compound; space group; system; theory; remark; result
La6GeBi2Te3; No. 12; neutral La self-interstitial, 36-atom cell; DFT-r2SCAN; -; maximum host-atom displacement 0.432 Å
IrCo; I41/amd; (001) surface, 3.7 Å film; DFT-PBEsol; -; surface energy σ 3.30 J m⁻²
Mn2FeS4; No. 8; neutral vacancy on the S sublattice (site 2 of 3), 28-atom cell, from the pure elements; DFT-r2SCAN; doubtful: it includes the strain energy of another functional's geometry; E_f 2.90 eV
FeCuI4; No. 5; neutral vacancy on the I sublattice (site 2 of 2), 36-atom cell; DFT-HSE06; -; "calculated energy gap between occupied and unoccupied states 1.388 eV; net μ_spin per cell 1 μ_B; maximum spin magnetic moment on a single atom 3.804 μ_B"